Crystal, System, Method, Result
initially clean TiN(100) surface with O added to a coverage of 16.8 × 10¹⁴ cm⁻², "recoil ejection of O from the surface, outward normal impulse on the oxygen atom, bound to the surface via 2 titanium neighbors and recessed 3.24 Å from the highest atom, recoil energy 10.56 eV, one trajectory in a 0.71 nm² cell at 0 K", r2SCAN molecular dynamics, force pulling the O back (at 59.4 fs) 0.26 eV/Å; force pulling the O back (at 74.39 fs) -0.03 eV/Å; force pulling the O back (at 89.49 fs) 0.00 eV/Å
"rearranged form of fluorinated wurtzite ZnO(10-10), with F", "recoil ejection of O from the surface, kick 25° from the outward normal at a random open azimuth to the O atom, which has 3 O-Zn bonds to the surface and lies 1.73 Å below the highest atom, 1.34 nm² cell at 0 K, one trajectory after a recoil of 7.681 eV", r2SCAN molecular dynamics, force pulling the O back (at 6.72 fs) 3.32 eV/Å; force pulling the O back (at 13.41 fs) 4.72 eV/Å; force pulling the O back (at 22.23 fs) 3.02 eV/Å; force pulling the O back (at 35.85 fs) 1.19 eV/Å; force pulling the O back (at 55.68 fs) 0.38 eV/Å; force pulling the O back (at 81.44 fs) 0.12 eV/Å